Simulation summary

C replacing Si adjacent to a Si vacancy in alpha-quartz silica (P3221, trigonal) (lowest formation energy configuration for each q) was studied in DD-r2SCAN (remark: depends on the cell's size; not checked against measurements), where its relaxation volume in charge state 0 equals -32.3 Å3, its dE_f/dε for biaxial strain in the (001) plane, tension positive, q = 0 equals -2 meV/%, its strain derivative of the defect formation energy for uniaxial stress along [100] (tensile strain positive), charge state 0, minimum over defect orientations equals -80 meV/% and its maximum ∂E_form/∂ε over orientations, uniaxial tension along [100] with lateral relaxation, charge state 0 equals 133 meV/%.